Calculated properties

r2SCAN gives CaLaGaAl in F-43m a small-sphere absorption in water over the 400–700 nm range of 13 μm²/μm³ and a small-sphere absorption in water over the 700–1350 nm range of 5.3 μm²/μm³. r2SCAN gives Ni2Zn3Sn2 in P63/mmc a small-sphere absorption in water over the 400–700 nm range of 15 μm²/μm³ and a small-sphere absorption in water over the 700–1350 nm range of 5.7 μm²/μm³.